Calculated properties

formula & space group & system & functional & remark & result \\
\hline
Pt & Fm-3m & step along [010] on the (100) surface, unreconstructed, one layer high & PBEsol & the same calculation in r2SCAN+rVV10 missed its lab check & formation energy per unit step length extrapolated to the non-interacting step limit from terrace widths between 5.9 and 13.7 Å 58.5 meV/Å \\
Ni & Fm-3m & B step (close-packed, with a triangular microfacet) on the (111) surface, unreconstructed, one layer high & r²SCAN+rVV10 on rescaled PBEsol geometries & this method missed its lab check & formation energy per unit step length extrapolated to the non-interacting step limit from terrace widths between 4.9 and 13.4 Å 170.7 meV/Å \\